Formula, Symmetry, Case, Functional, Remark, Result
AuSnSb, "F-43m, cubic", -, GGA-PBEsol, doubtful, density of electronic states g(E) within roughly 0.2 eV on either side of the Fermi level 0.344 states/eV per atom
Sc4ZrHg, P4/mmm, -, PET-OMat-S (machine-learned potential), -, volume per atom 23.5 Å3/atom
InAl3As3P, Amm2, -, GGA-PBEsol, -, hole conductivity effective mass (directional harmonic mean) 0.196 mₑ
6R-TaSe₂, -, "(0001) plane strained biaxially by +1%, remaining dimensions unchanged", r2SCAN+D3(BJ), -, density of electronic states g(E) within roughly 0.2 eV on either side of the Fermi level 0.616 states/eV per atom; E(ε) − E(0) 2.793 meV atom⁻¹; mean in-plane stress (negative in compression) 1.978 GPa